Simulation summary

| Crystal | Symmetry | Case | Method | Result | observed |
|---|---|---|---|---|---|
| B2 rhodium aluminide | Pm-3m | - | DFT (r2SCAN) | volume 13.2 Å³/atom | - |
| CoTeSe | P21/c | - | DFT (r2SCAN) | density 7.40 g/cm³; energy above competing phases 8 meV/atom; cohesive energy 3.42 eV/atom; states at Fermi level 0.28 per eV per atom | - |
| IrSn2 | Fm-3m | no spin | DFT (r2SCAN) | density 11.06 g/cm³; cohesive energy 4.85 eV/atom; states at Fermi level 0.40 per eV per atom | - |
| Li2BeTiO4 | Pc | - | DFT (r2SCAN) | capacity for Li of the first step of oxidation 398 mAh/g; capacity for Li of the first step of reduction 80 mAh/g | - |
| Ti3Mo3Os2 | R32 | - | DFT (r2SCAN) | net moment 0.00 μB/atom | - |
| KCoO2 | Pna21 | - | DFT (r2SCAN) | density 3.57 g/cm³; energy above competing phases 32 meV/atom; cohesive energy 4.26 eV/atom | KCoO2 (tetragonal, P4/nmm): density = 3.65 g/cm³ (powder, directly measured, not X-ray density) |
| CaEu3N2 | R3m | - | r2SCAN+U | energy of the trivalent state above the divalent one 0.49 eV per ion; shrinkage in volume from the divalent to the trivalent state 12.7 % | - |
| Li2B2S5 | Cmcm | - | hybrid DFT (HSE06) | calculated band gap 3.42 eV | - |